Calculated properties

Q: What does r²SCAN give for a (231) slab of TaNb$_{4}$Ni$_{4}$P$_{4}$ in #87 (spin polarisation off)?
A: The γ$_{surf}$ is 2.1 J/m².